First-principles data

Within PBEsol, Hf₅Ga(010) [Cmmm] (13.1 Å thick layer) is found to have an electron work function of 4.28 eV.